DFT results

Within Boltzmann equation in r2SCAN, CuMgVO4(OH) (P212121) (temperature: 300) (remark: without scattering by spins) is found to have a mean lattice thermal conductivity in r2SCAN at 300 K of 3.39 W/(m K), a lattice thermal conductivity in its worst direction at 300 K by the Boltzmann equation in r2SCAN of 2.96 W/(m K) and a ratio of the best direction's lattice thermal conductivity to the worst's at 300 K by the Boltzmann equation in r2SCAN of 1.35. MgSe2 (Pnnm) (temperature: 300) was studied in Boltzmann equation in r2SCAN, where its mean lattice thermal conductivity in r2SCAN at 300 K equals 6.8 W/(m K), its lattice thermal conductivity in its worst direction at 300 K by the Boltzmann equation in r2SCAN equals 5.24 W/(m K), its ratio of the best direction's lattice thermal conductivity to the worst's at 300 K by the Boltzmann equation in r2SCAN equals 1.69, its mean width of the phonons, as a share of their frequency, at 300 K by the Boltzmann equation in r2SCAN equals 1.65 % and its share of the lattice thermal conductivity that is tunnelling between modes at 300 K by the Boltzmann equation in r2SCAN equals 1.44 %. LTB (I41cd) (temperature: 300) was studied in Boltzmann equation in r2SCAN, where its mean lattice thermal conductivity in r2SCAN at 300 K equals 2.87 W/(m K), its lattice thermal conductivity in its worst direction at 300 K by the Boltzmann equation in r2SCAN equals 2.24 W/(m K), its ratio of the best direction's lattice thermal conductivity to the worst's at 300 K by the Boltzmann equation in r2SCAN equals 1.42, its mean width of the phonons, as a share of their frequency, at 300 K by the Boltzmann equation in r2SCAN equals 3.70 % and its share of the lattice thermal conductivity that is tunnelling between modes at 300 K by the Boltzmann equation in r2SCAN equals 26.00 %. BiNdTeO6 (P212121) (temperature: 300) was studied in Boltzmann equation in r2SCAN, where its mean lattice thermal conductivity in r2SCAN at 300 K equals 1.84 W/(m K), its lattice thermal conductivity in its worst direction at 300 K by the Boltzmann equation in r2SCAN equals 1.78 W/(m K), its ratio of the best direction's lattice thermal conductivity to the worst's at 300 K by the Boltzmann equation in r2SCAN equals 1.06, its mean width of the phonons, as a share of their frequency, in r2SCAN at 300 K equals 2.5 % and its share of the lattice thermal conductivity that is tunnelling between modes at 300 K by the Boltzmann equation in r2SCAN equals 20.65 %. SnFeW (F-43m) (temperature: 300) was studied in Boltzmann equation in r2SCAN, where its mean lattice thermal conductivity in r2SCAN at 300 K equals 21.04 W/(m K), its lattice thermal conductivity in its worst direction at 300 K by the Boltzmann equation in r2SCAN equals 21.04 W/(m K), its ratio of the best direction's lattice thermal conductivity to the worst's at 300 K by the Boltzmann equation in r2SCAN equals 1.00, its mean width of the phonons, as a share of their frequency, at 300 K by the Boltzmann equation in r2SCAN equals 0.65 % and its share of the lattice thermal conductivity that is tunnelling between modes at 300 K by the Boltzmann equation in r2SCAN equals 0.50 %. Within Boltzmann equation in r2SCAN, aluminium chloride (R-3c) (temperature: 300) is found to have a mean lattice thermal conductivity in r2SCAN at 300 K of 4.6 W/(m K), a lattice thermal conductivity in its worst direction at 300 K by the Boltzmann equation in r2SCAN of 3.81 W/(m K), a ratio of the best direction's lattice thermal conductivity to the worst's at 300 K by the Boltzmann equation in r2SCAN of 1.62, a mean width of the phonons, as a share of their frequency, at 300 K by the Boltzmann equation in r2SCAN of 3.19 % and a share of the lattice thermal conductivity that is tunnelling between modes at 300 K by the Boltzmann equation in r2SCAN of 9.24 %. Within Boltzmann equation in r2SCAN, cubic cerium dioxide (temperature: 300) is found to have a mean lattice thermal conductivity in r2SCAN at 300 K of 14.0 W/(m K), a lattice thermal conductivity in its worst direction at 300 K by the Boltzmann equation in r2SCAN of 13.96 W/(m K), a ratio of the best direction's lattice thermal conductivity to the worst's at 300 K by the Boltzmann equation in r2SCAN of 1.00, a mean width of the phonons, as a share of their frequency, at 300 K by the Boltzmann equation in r2SCAN of 2.23 % and a share of the lattice thermal conductivity that is tunnelling between modes at 300 K by the Boltzmann equation in r2SCAN of 3.69 %. Measurements on it find a thermal conductivity of 11.5 W/(m K) (ceramic, 311 K, bulk density 6.20 g/cm3, not fully dense). Within Boltzmann equation in r2SCAN, Nb3FrO8 (R-3c) (temperature: 300) is found to have a mean lattice thermal conductivity in r2SCAN at 300 K of 1.39 W/(m K), a lattice thermal conductivity in its worst direction at 300 K by the Boltzmann equation in r2SCAN of 1.10 W/(m K), a ratio of the best direction's lattice thermal conductivity to the worst's at 300 K by the Boltzmann equation in r2SCAN of 1.78, a mean width of the phonons, as a share of their frequency, at 300 K by the Boltzmann equation in r2SCAN of 3.56 % and a share of the lattice thermal conductivity that is tunnelling between modes at 300 K by the Boltzmann equation in r2SCAN of 19.22 %. Within Boltzmann equation in r2SCAN, PtIrP4 (P21/c) (temperature: 300) is found to have a mean lattice thermal conductivity in r2SCAN at 300 K of 43.6 W/(m K), a lattice thermal conductivity in its worst direction at 300 K by the Boltzmann equation in r2SCAN of 36.88 W/(m K), a ratio of the best direction's lattice thermal conductivity to the worst's at 300 K by the Boltzmann equation in r2SCAN of 1.35, a mean width of the phonons, as a share of their frequency, at 300 K by the Boltzmann equation in r2SCAN of 0.25 % and a share of the lattice thermal conductivity that is tunnelling between modes at 300 K by the Boltzmann equation in r2SCAN of 0.25 %. PdBeSe2 (P42/mmc) (temperature: 300) was studied in Boltzmann equation in r2SCAN, where its mean lattice thermal conductivity in r2SCAN at 300 K equals 31.3 W/(m K), its lattice thermal conductivity in its worst direction at 300 K by the Boltzmann equation in r2SCAN equals 17.52 W/(m K), its ratio of the best direction's lattice thermal conductivity to the worst's at 300 K by the Boltzmann equation in r2SCAN equals 2.18, its mean width of the phonons, as a share of their frequency, at 300 K by the Boltzmann equation in r2SCAN equals 0.36 % and its share of the lattice thermal conductivity that is tunnelling between modes at 300 K by the Boltzmann equation in r2SCAN equals 0.34 %. Within Boltzmann equation in r2SCAN, MoWSrO7 (P21/c) (temperature: 300) is found to have a mean lattice thermal conductivity in r2SCAN at 300 K of 0.76 W/(m K), a lattice thermal conductivity in its worst direction at 300 K by the Boltzmann equation in r2SCAN of 0.66 W/(m K), a ratio of the best direction's lattice thermal conductivity to the worst's at 300 K by the Boltzmann equation in r2SCAN of 1.35, a mean width of the phonons, as a share of their frequency, at 300 K by the Boltzmann equation in r2SCAN of 6.59 % and a share of the lattice thermal conductivity that is tunnelling between modes at 300 K by the Boltzmann equation in r2SCAN of 52.16 %. Within Boltzmann equation in r2SCAN, AuCsSiP2 (Cmme) (temperature: 300) is found to have a mean lattice thermal conductivity in r2SCAN at 300 K of 2.51 W/(m K), a lattice thermal conductivity in its worst direction at 300 K by the Boltzmann equation in r2SCAN of 0.56 W/(m K), a ratio of the best direction's lattice thermal conductivity to the worst's at 300 K by the Boltzmann equation in r2SCAN of 8.86, a mean width of the phonons, as a share of their frequency, at 300 K by the Boltzmann equation in r2SCAN of 1.80 % and a share of the lattice thermal conductivity that is tunnelling between modes at 300 K by the Boltzmann equation in r2SCAN of 3.00 %. Within Boltzmann equation in r2SCAN, Hf2YYbSi8C3N11 (P1) (temperature: 300) is found to have a mean lattice thermal conductivity in r2SCAN at 300 K of 2.39 W/(m K), a lattice thermal conductivity in its worst direction at 300 K by the Boltzmann equation in r2SCAN of 2.09 W/(m K), a ratio of the best direction's lattice thermal conductivity to the worst's at 300 K by the Boltzmann equation in r2SCAN of 1.24, a mean width of the phonons, as a share of their frequency, in r2SCAN at 300 K of 2.2 % and a share of the lattice thermal conductivity that is tunnelling between modes at 300 K by the Boltzmann equation in r2SCAN of 18.77 %. Within Boltzmann equation in r2SCAN, HfZrO4 (Cmmm) (temperature: 300) is found to have a mean lattice thermal conductivity in r2SCAN at 300 K of 20.1 W/(m K), a lattice thermal conductivity in its worst direction at 300 K by the Boltzmann equation in r2SCAN of 15.40 W/(m K), a ratio of the best direction's lattice thermal conductivity to the worst's at 300 K by the Boltzmann equation in r2SCAN of 1.81, a mean width of the phonons, as a share of their frequency, at 300 K by the Boltzmann equation in r2SCAN of 1.73 % and a share of the lattice thermal conductivity that is tunnelling between modes at 300 K by the Boltzmann equation in r2SCAN of 1.56 %. Rb16HgZn4P8 (R-3m) (temperature: 300) was studied in Boltzmann equation in r2SCAN, where its mean lattice thermal conductivity in r2SCAN at 300 K equals 0.36 W/(m K), its lattice thermal conductivity in its worst direction at 300 K by the Boltzmann equation in r2SCAN equals 0.35 W/(m K), its ratio of the best direction's lattice thermal conductivity to the worst's at 300 K by the Boltzmann equation in r2SCAN equals 1.05, its mean width of the phonons, as a share of their frequency, at 300 K by the Boltzmann equation in r2SCAN equals 6.74 % and its share of the lattice thermal conductivity that is tunnelling between modes at 300 K by the Boltzmann equation in r2SCAN equals 49.73 %. Within Boltzmann equation in r2SCAN, Sn2GeO6 (P42/mnm) (temperature: 300) is found to have a mean lattice thermal conductivity in r2SCAN at 300 K of 28.6 W/(m K), a lattice thermal conductivity in its worst direction at 300 K by the Boltzmann equation in r2SCAN of 26.92 W/(m K), a ratio of the best direction's lattice thermal conductivity to the worst's at 300 K by the Boltzmann equation in r2SCAN of 1.18, a mean width of the phonons, as a share of their frequency, at 300 K by the Boltzmann equation in r2SCAN of 0.92 % and a share of the lattice thermal conductivity that is tunnelling between modes at 300 K by the Boltzmann equation in r2SCAN of 1.55 %.